Formula, Space group, System, Method, Remark, Result
BaSrZr2O6, Amm2, -1% biaxial strain in the (001) plane, DFT-PBE, -, calculated minimum direct energy gap 3.462 eV
TaZr₄C₅, "I4/mmm, No. 139", -, MACE-MPA-0 (machine-learned potential), -, formation enthalpy -0.84 eV atom⁻¹
GaInPSb, "R3m, No. 160", under +4.5% shear between [0001] and [11̄00], DFT-PBE, -, average nearest-neighbor distance 2.589 Å; shortest P–X distance (X in the first shell) 2.549 Å; maximum distance from P to its first-shell neighbors 2.580 Å
ZnCdO₂, "P3m1, No. 156", (0001) plane strained biaxially by +1.5%, DFT-PBE, without LO-TO splitting, highest phonon wavenumber at q = 0 (without LO–TO splitting) 496 1/cm
TaMoS4, -, "sheet, on the lattice of TaMoSe4", r2SCAN+rVV10, -, calculated band-gap energy 0.00 eV
SnPbBa₂O₆, "P4/mmm, No. 123", -, MACE-MPA-0 (machine-learned potential), -, volume per atom 15.6 Å3/atom
Al₅In₃Sb₈, "P3m1, No. 156", -, PET-MAD-S 1.6 (machine-learned potential), -, formation enthalpy -0.23 eV atom⁻¹
CaGeF₄, "P4/nmm, No. 129", -, PBE+D3(BJ), -, a 4.131 Å; c 9.693 Å; calculated density 3.789 g/cm^3; average nearest-neighbor distance 2.132 Å
TaIr₂RuO₈, "Cmm2, No. 35", -, DFT-PBE, -, formation enthalpy -1.35 eV atom⁻¹
Pb2ZrNbO6, P4/mmm, started as Pmmm, SevenNet-0 (machine-learned potential), -, formation enthalpy -2.18 eV atom⁻¹
HgCdCl₄, "P4̄m2, No. 115", -, PBEsol+D3(BJ), -, calculated band-gap energy 1.85 eV
NiPt₃Ti₄Ge₄, "R3m, No. 160", -, DFT-r2SCAN, -, a 4.154 Å; c 40.73 Å; calculated density 9.216 g/cm^3; average nearest-neighbor distance 2.512 Å
In4GaAl2Sb7, R3m, -, MACE-MPA-0 (machine-learned potential), -, formation enthalpy -0.12 eV atom⁻¹
GaAlP₂, "P3m1, No. 156", -, DFT-PBEsol, -, bulk modulus K 86 GPa
Al₂GaIn₂P₅, "R3m, No. 160", uniaxial [11̄00] strain of +1.2%, SevenNet-l3i5 (machine-learned potential), -, ΔE vs. the undeformed cell 0.970 meV atom⁻¹; stress along the uniaxial loading direction (positive for tension) 1.142 GPa
VTaTiSi₆, "P2, No. 3", -, SCAN, -, formation enthalpy -0.45 eV atom⁻¹
NaRhPtBi, F-43m, -, DFT-PBEsol, -, calculated density 12.42 g/cm^3; average nearest-neighbor distance 2.844 Å; a 6.568 Å; mean bond length between the Na site and its 8 nearest neighbours 2.844 Å
Zr4Ta4SiCN4, C222, -, DFT-PBE, -, density of states N(E) averaged over approximately EF ± 0.4 eV 0.435 states/eV per atom
InScO3, R3m, -, WC, doubtful: it includes the strain energy of another functional's geometry, formation enthalpy -2.54 eV atom⁻¹
ZrHf₃O₈, "Amm2, No. 38", (010) plane strained biaxially by -1.5%, DFT-PBEsol, -, a 3.508 Å; b-axis length 7.207 Å; c 10.13 Å; calculated density 9.787 g/cm^3; average nearest-neighbor distance 2.061 Å; shortest Hf–X distance (X in the first shell) 2.049 Å
AlInNSb, "R3m, No. 160", external pressure of 4 GPa, PET-OMat-S (machine-learned potential), -, volume per atom 21.0 Å3/atom
In₆PAs₂Sb₃, "Cm, No. 8", -, PW91, -, density of states N(E) averaged over approximately EF ± 0.4 eV 0.431 states/eV per atom
K₃Cl₂Br, "P3̄m1, No. 164", (0001) plane strained biaxially by +2%, CHGNet 0.3.0 (machine-learned potential), without LO-TO splitting, highest phonon wavenumber at q = 0 (without LO–TO splitting) 110 1/cm
zirconium diselenide, "P4₂/nmc, No. 137", -, DFT-PBEsol, -, volume per atom 23.3 Å3/atom